First-principles data

* clean monoclinic ZrO₂(-111) slab, surface Zr atom (bonded to 6 O, and to Cl of the adsorbate; 1.3 Å below the adsorbate-free surface's top heavy atom; one of 4 alike) beside reacted GeCl4 (split into Cl3Ge (on O and Zr) and Cl (on Zr)), surface coverage 0.75 nm⁻²: HSE06 ΔSCF on r²SCAN+rVV10 geometries (remark: its lab check passed, but had no case like this; its calibration, in a metal, may not carry over; other products may be lower; less sure for a transition metal in a compound) Zr 3d5/2 BE (vs. E_vac of the adsorbate-free surface, one-point calibration to experiment) 186.83 eV